According to PBEsol on HSE06 geometries, the F_i-Sn_Si associate in diamond cubic silicon (charge 0, spin 1/2, about Cs symmetry, nucleus: Si with 4 Si at 2.33 to 2.37 Å, 3.22 Å from the atom with the most spin, mean of 2 alike) (remark: this charge is never the stable one; probably depends on the cell's size; the isotropic part lacks core polarization) has a ²⁹Si isotropic hyperfine coupling constant of -22.0 MHz and an A_dip(²⁹Si) (A∥ = A_iso + 2A_dip) of 0.10 MHz.
At the PBEsol on HSE06 geometries level, F on O's site next to P on Si's site in α-quartz SiO2 (P3221) (charge -1, spin 1/2, about C1 symmetry, nucleus: Si with 4 O at 1.59 to 1.63 Å, 4.38 Å from the atom with the most spin) (remark: this charge is never the stable one; the isotropic part lacks core polarization) shows a ²⁹Si isotropic hyperfine coupling constant of -42.6 MHz and an A_dip(²⁹Si) (A∥ = A_iso + 2A_dip) of -1.56 MHz.
According to HSE06, the H_i-Vac_Si associate in zinc-blende SiGe (F-43m, #216) (an ordered alloy, charge -2, spin 1/2, about Cs symmetry, nucleus: Si with 4 Ge at 2.40 Å, 6.19 Å from the atom with the most spin, mean of 2 alike) (remark: the isotropic part lacks core polarization) has a ²⁹Si isotropic hyperfine coupling constant of -6.81 MHz and an A_dip(²⁹Si) (A∥ = A_iso + 2A_dip) of -0.97 MHz.
At the PBEsol on HSE06 geometries level, the Vac_Si-Cl_C associate in 4H-silicon carbide (P6_3mc, #186) (4H polytype, charge 0, spin 1/2, on the hexagonal site of C and the quasi-cubic site of Si, about C1 symmetry, nucleus: Si with 4 C at 1.84 to 1.90 Å, 1.84 Å from the atom with the most spin, the higher in isotropic coupling's size of 2 such) (remark: the isotropic part lacks core polarization) shows a ²⁹Si isotropic hyperfine coupling constant of 18.5 MHz and an A_dip(²⁹Si) (A∥ = A_iso + 2A_dip) of 0.20 MHz.
At the r²SCAN on HSE06 geometries level, Vac_Hf in zircon-type hafnium silicate (charge -3, spin 1/2, about Cs symmetry, nucleus: Si with 4 O at 1.60 to 1.69 Å, 1.69 Å from the atom with the most spin) (remark: this charge is never the stable one; the isotropic part lacks core polarization) shows a ²⁹Si isotropic hyperfine coupling constant of 33.0 MHz and an A_dip(²⁹Si) (A∥ = A_iso + 2A_dip) of -0.84 MHz.
According to PBEsol on HSE06 geometries, As_Si in β-silicon nitride (charge -2, spin 1/2, about C1 symmetry, nucleus: Si with 4 N at 1.70 to 1.75 Å, 2.7 Å from the atom with the most spin) (remark: this charge is never the stable one; the isotropic part lacks core polarization) has a ²⁹Si isotropic hyperfine coupling constant of -16.2 MHz and an A_dip(²⁹Si) (A∥ = A_iso + 2A_dip) of -1.69 MHz.